Calculations on SrTeO3 in P21/c with r2SCAN yield a rigidity modulus of 28 GPa and an E of 71 GPa.
With r²SCAN+U, we obtain for Na2Ni3O6 in C2/m a rigidity modulus of 66 GPa and an E of 165 GPa.
Calculations on wurtz-stannite Cu2MgSiS4 with r²SCAN+rVV10 yield a rigidity modulus of 31 GPa and an E of 82 GPa.
Calculations on O5 Sr1 V2 in Pmmn, No. 59 with r²SCAN+U yield a rigidity modulus of 46 GPa and an E of 113 GPa.
Calculations on Cs1 Nd1 Te3 Zn1 in Cmcm, No. 63 with r²SCAN+rVV10 yield a rigidity modulus of 12.5 GPa and an E of 31.4 GPa.
With r2SCAN, we obtain for ScHf3N in P3m1 a rigidity modulus of 68 GPa and an E of 173 GPa.
Calculations on In1 Na2 O12 P3 Ti1 in Cc, No. 9 with r2SCAN yield a rigidity modulus of 47 GPa and an E of 123 GPa.
With r2SCAN, we obtain for In2 Sn1 Te1 in I-42d, No. 122 a rigidity modulus of 17 GPa and an E of 44 GPa.
Calculations on RhIrB in Pnma with r2SCAN yield a rigidity modulus of 96 GPa and an E of 258 GPa.
With r2SCAN, we obtain for Fe5 Ga2 Si1 in C2/m, No. 12 a rigidity modulus of 47 GPa and an E of 129 GPa.
Calculations on Cl2 F1 Sb1 in P21/c, No. 14 with r2SCAN yield a rigidity modulus of 6 GPa and an E of 14 GPa.
With r²SCAN+rVV10, we obtain for Li4HgBi3 in P4/mmm a rigidity modulus of 13 GPa and an E of 34 GPa.